Calculated properties

When Cs2U2HfTiTe10 in P2/m is calculated with DFT-LDA (remark: doubtful: it includes the strain energy of another functional's geometry), the mixing enthalpy with respect to Pmma CsUTiTe5 and Pmma CsUHfTe5 is 0.642 meV atom⁻¹.